crystal & space group & method & formation energy [eV per atom] \\
\hline
Sb$_{4}$S$_{5}$Te & C2/m & PBEsol & -0.17 \\